Simulation summary

According to Meep, on r2SCAN with the gap of HSE06, NbGaSr2O6 (space group I4/m, #87) has a wire-grid polarizer extinction ratio at 193 nm of 42.8 dB and a wire-grid polarizer transmittance at 193 nm of 28 %.
According to Meep, on r2SCAN+rVV10 with the gap of HSE06, In4GaN5 (space group P42/mnm) (gap: HSE06, wavelength: 193, period: 100, width: 30, height: 170) has a wire-grid polarizer extinction ratio at 193 nm of 50.7 dB and a wire-grid polarizer transmittance at 193 nm of 23 %.
According to Meep, on r2SCAN+rVV10 with the gap of HSE06, SbAsO3 (space group P21/c, #14) has a wire-grid polarizer extinction ratio at 193 nm of 48.1 dB and a wire-grid polarizer transmittance at 193 nm of 27 %.
At the Meep, on r2SCAN with the gap of HSE06 level, SiS2 (space group I-42d, #122) shows a wire-grid polarizer extinction ratio at 193 nm of 22.3 dB and a wire-grid polarizer transmittance at 193 nm of 34 %.
At the Meep, on r2SCAN with the gap of HSE06 level, InN (space group Pbca, #61) shows a wire-grid polarizer extinction ratio at 193 nm of 36.4 dB and a wire-grid polarizer transmittance at 193 nm of 29 %.
At the Meep, on r2SCAN+U with the gap of HSE06 level, brannerite-type V2CdO6 (gap: HSE06, wavelength: 193, period: 100, width: 30, height: 200) shows a wire-grid polarizer extinction ratio at 193 nm of 53.2 dB and a wire-grid polarizer transmittance at 193 nm of 19 %.
At the Meep, on r2SCAN+rVV10 with the gap of G₀W₀@r2SCAN level, Rb2In2TeS3 (space group C2/c) (gap: G0W0, wavelength: 193, period: 100, width: 30, height: 150) shows a wire-grid polarizer extinction ratio at 193 nm of 39.2 dB and a wire-grid polarizer transmittance at 193 nm of 26 %.
At the an index that was given by hand level, AuO (space group P21/c) (gap: HSE06, wavelength: 193, period: 100, width: 30, height: 150) (remark: with an index that was given by hand) shows a wire-grid polarizer extinction ratio at 193 nm of 59.5 dB, a wire-grid polarizer transmittance at 193 nm of 28 %, an index of refraction of the film at 193 nm of 2.21 and an imaginary refractive index k of the film at 193 nm of 1.18.
At the Meep, on r2SCAN with the gap of HSE06 level, CaY4ReIr2AlH24 (space group R3m) shows a wire-grid polarizer extinction ratio at 193 nm of 34.2 dB and a wire-grid polarizer transmittance at 193 nm of 21 %.
According to Meep, on r2SCAN with the gap of HSE06, Sr2Ba3Ge2N6 (space group C2/m, #12) has a wire-grid polarizer extinction ratio at 193 nm of 53.9 dB and a wire-grid polarizer transmittance at 193 nm of 28 %.
According to Meep, on r2SCAN, SnAg6 (space group R-3m, #166) has a wire-grid polarizer extinction ratio at 193 nm of 8.4 dB and a wire-grid polarizer transmittance at 193 nm of 21 %.
According to Meep, on r2SCAN with the gap of HSE06, ZnCd2I6 (space group Cm, #8) has a wire-grid polarizer extinction ratio at 193 nm of 37.2 dB and a wire-grid polarizer transmittance at 193 nm of 23 %.